r²SCAN+rVV10 predicts that a neutral Se atom on Ge's site in clean Ge(001)-2×1 (1.28 nm² cell) has a mean length of the Se atom's bonds to the host (in the top atomic layer) of 2.56 Å, a mean length of the Se atom's bonds to the host (in the second atomic layer) of 2.59 Å, a mean length of the Se atom's bonds to the host (in the third atomic layer (between the dimer rows)) of 2.63 Å, a mean length of the Se atom's bonds to the host (in the third atomic layer (under a dimer row)) of 2.57 Å, a mean length of the Se atom's bonds to the host (in the fourth atomic layer (between the dimer rows)) of 2.63 Å and a mean length of the Se atom's bonds to the host (in the sixth atomic layer) of 2.61 Å.